Pb5CdS6 (C2/m) by EV93 (remark: doubtful) -> electron effective mass 0.26 electron masses
Ca$_3$PdGa$_3$Ge$_2$ (P31m) by r2SCAN -> lattice constant a 6.960 Å, lattice constant c 4.350 Å
Cu$_7$Zn$_2$ (P-62m), (10-10) surface, 12.0 Å film by HSE06 (remark: doubtful: it includes the strain energy of another functional's geometry) -> surface energy 1.2 J/m²
TaRhCu$_4$ (F-43m), neutral $\mathrm{Cu_{Ta}}$ center, 24-atom cell, from the pure elements by r2SCAN -> formation energy 1.9 eV
BaAg$_2$GeSeS$_3$ (Cm) by SevenNet-l3i5 (machine-learned potential) (remark: doubtful: the cell and its end members may not have kept one structure) -> energy of mixing from BaAg2GeS4 and BaAg2GeSe4 in the I-42m structure 4.651 meV/atom
La$_2$Pt$_4$NiGa$_3$ (P-4m2), neutral $\mathrm{Ni_{Pt}}$ center (site 3 of 3), 30-atom cell, from the pure elements by MACE-MPA-0 (machine-learned potential) -> formation energy 0.9 eV
ScPd$_2$Cu (I4/mmm), (100) surface, 4.0 Å film by LDA -> density of states within about 0.2 eV of the Fermi level 0.631 states/eV per atom
Sr$_2$ScO$_3$Cl (P4/nmm), (100) surface, 6.1 Å film by HSE06 -> calculated smallest direct gap 3.905 eV
Ba$_2$SiTe$_4$ (P2$_1$/m), $\mathrm{La_{Ba}}$ center (site 2 of 2), 1 in 8 by PBEsol -> substitution energy 0.8 eV
Mg$_2$CuAl (P6$_3$/mmc) by vdW-DF (remark: doubtful: it includes the strain energy of another functional's geometry) -> formation energy -0.1 eV per atom
Ca$_3$Cu$_2$Al$_7$ (C2/m), $\mathrm{Pd_{Cu}}$ center, 1 in 6 by MACE-MPA-0 (machine-learned potential) -> substitution energy -1.2 eV
Ni3Cu4 (R3m), Ag substituting for Cu (site 1 of 4), 6.25% Ag by r2SCAN -> density of states within about 0.4 eV of the Fermi level 0.708 states/eV per atom, spin polarisation near the Fermi level -52.32 %, net spin moment of the cell 7.284 μB, largest spin moment on one atom 0.767 μB